Simulation summary

[GFN1-xTB (tight binding)] VW3S8 (Pmm2, orthorhombic): density of states within about 0.4 eV of the Fermi level = 0.383 states/eV per atom
[revTPSS] Si5C4Ge (I-4m2): density of states within about 0.4 eV of the Fermi level = 0.146 states/eV per atom
[revPBE] Si11C (Cm, monoclinic): density of states within about 0.4 eV of the Fermi level = 0.069 states/eV per atom
[DFT (PBE)] HfZr3Si8 (C222), W substituting for Zr (next to 10 Si and 4 Zr), 11.1% W: density of states within about 0.4 eV of the Fermi level = 0.298 states/eV per atom
[DFT (PBEsol)] L12-ordered AgAu3, neutral Au-on-Ag antisite defect (Au_Ag), 32-atom host supercell: density of states within about 0.4 eV of the Fermi level = 0.291 states/eV per atom
[r2SCAN meta-GGA] NbSi3C4 (P3m1, trigonal), neutral Si vacancy defect (Vac_Si) (site 3 of 3), 32-atom host supercell: density of states within about 0.4 eV of the Fermi level = 0.261 states/eV per atom
[DFT (PBEsol)] Si3CGe2 (P3m1, trigonal), neutral Si interstitial (Si_i), 24-atom host supercell: density of states within about 0.4 eV of the Fermi level = 0.208 states/eV per atom
[r2SCAN meta-GGA] VZrS4, 2D sheet: density of states within about 0.4 eV of the Fermi level = 0.373 states/eV per atom, spin polarisation near the Fermi level = 91.42 %, largest spin moment on one atom = 1.123 μB
[DFT (PBE)] Nb6AlIn (Pm-3), Ta substituting for Nb, 4.17% Ta: density of states within about 0.4 eV of the Fermi level = 1.255 states/eV per atom
[DFT (PBE)] PtRu2 (Immm, orthorhombic), neutral Ru-on-Pt antisite defect (Ru_Pt), 27-atom host supercell: density of states within about 0.4 eV of the Fermi level = 0.967 states/eV per atom
[rev-vdW-DF2] TaMoS2Se2 (P-6m2), Sb substituting for S, under -3% of biaxial strain in the (0001) plane (on the ordered crystal's own axes), 1 in 8 (remark: doubtful): density of states within about 0.4 eV of the Fermi level = 0.586 states/eV per atom
[DFT (PBE)] Pd2Te2SeS (Pm, monoclinic), I-for-Se substitution (I_Se), substituted fraction x = 1/4: density of states within about 0.4 eV of the Fermi level = 0.465 states/eV per atom
[DFT (PBEsol)] Ti2NbHfO8 (Cmm2, orthorhombic), N-for-O substitution (N_O) (site 2 of 4), substituted fraction x = 1/16: density of states within about 0.4 eV of the Fermi level = 0.218 states/eV per atom, net spin moment of the cell = 0.001 μB, largest spin moment on one atom = 0.001 μB
[optB88-vdW] SnTiSe4 (P-3m1, trigonal): density of states within about 0.4 eV of the Fermi level = 0.273 states/eV per atom
[r2SCAN meta-GGA] TaVC2 (R-3m, rhombohedral): density of states within about 0.4 eV of the Fermi level = 0.409 states/eV per atom
[DFT (PBE)] ZnCuO2 (P3m1, trigonal) (remark: doubtful): density of states within about 0.4 eV of the Fermi level = 0.707 states/eV per atom
[PBE+D3(BJ)] Cu6TeS2Se3 (P3m1, trigonal): density of states within about 0.4 eV of the Fermi level = 0.344 states/eV per atom
[WC] Ni4CdZnO8 (F-43m, cubic): density of states within about 0.4 eV of the Fermi level = 0.510 states/eV per atom, spin polarisation near the Fermi level = 79.00 %, largest spin moment on one atom = 0.747 μB
[DFT (PBE)] TaTiAl8 (P2/m), Pb substituting for Al (site 1 of 4), 1 in 32: density of states within about 0.4 eV of the Fermi level = 0.530 states/eV per atom
[optB88-vdW] YNbB4 (Pmmm): density of states within about 0.4 eV of the Fermi level = 0.149 states/eV per atom
[RPBE] Ti3HfN4 (Cmmm, orthorhombic), O-for-N substitution (O_N) (next to 1 Hf and 5 Ti), O doping level: 6.25%: density of states within about 0.4 eV of the Fermi level = 0.413 states/eV per atom
[r2SCAN meta-GGA] hcp Cu (P63/mmc), under -1.2% of biaxial strain in the (0001) plane (remark: doubtful): density of states within about 0.4 eV of the Fermi level = 0.299 states/eV per atom
[r2SCAN meta-GGA] MoNbTi2Si8 (C222, orthorhombic): density of states within about 0.4 eV of the Fermi level = 0.320 states/eV per atom
[DFT (PBEsol)] osbornite (TiN): density of states within about 0.4 eV of the Fermi level = 0.402 states/eV per atom
[DFT-LDA] VSe2 (P-3m1, trigonal), Cl-for-Se substitution (Cl_Se), substituted fraction x = 1/18: density of states within about 0.4 eV of the Fermi level = 0.612 states/eV per atom, largest spin moment on one atom = 0.000 μB
[DFT (PBE)] SnGeSi4 (Cm, monoclinic), P-for-Si substitution (P_Si) (site 3 of 8), substituted fraction x = 1/24: density of states within about 0.4 eV of the Fermi level = 0.111 states/eV per atom
[DFT (PBE)] rock-salt VC (Fm-3m): density of states within about 0.4 eV of the Fermi level = 0.542 states/eV per atom
[vdW-DF2] V6HgGe (Pm-3), neutral Ge-on-Hg antisite, 32-atom cell (remark: doubtful): density of states within about 0.4 eV of the Fermi level = 1.301 states/eV per atom, spin polarisation near the Fermi level = -0.48 %
[r2SCAN+rVV10] β1-ZnNi (P4/mmm, tetragonal), neutral Zn vacancy defect (Vac_Zn), 32-atom host supercell: density of states within about 0.4 eV of the Fermi level = 0.382 states/eV per atom
[DFT (PBE)] InAgMg6 (P4/mmm, tetragonal), Au-for-Mg substitution (Au_Mg) (next to 4 In and 8 Mg), substituted fraction x = 1/24: density of states within about 0.4 eV of the Fermi level = 0.392 states/eV per atom
[GFN1-xTB (tight binding)] NbMoSe4, sheet: density of states within about 0.4 eV of the Fermi level = 0.591 states/eV per atom
[AM05] WC-type NbN (P-6m2): density of states within about 0.4 eV of the Fermi level = 0.134 states/eV per atom